Formula & Space group & Case & Method & Cleavage energy Ecl [J/m2] \\
\hline
tetragonal V3S2 & I4/mmm, no. 139 & two-dimensional crystal, thickness of 3 layers & r²SCAN+rVV10 & 0.53 \\